DFT results

MgZnSi2As4 in I-4, -1.2% uniaxial strain along [110] | HSE06@PBE | calculated smallest direct gap: 1.872 eV
ZrCo6Ge3Si3 in P-6m2, +1.6% biaxial strain in the (0001) plane | r2SCAN (remark: doubtful: the average over energy may be far from the value at the Fermi level itself, and can even change the other way) | density of states within about 0.4 eV of the Fermi level: 0.554 states/eV per atom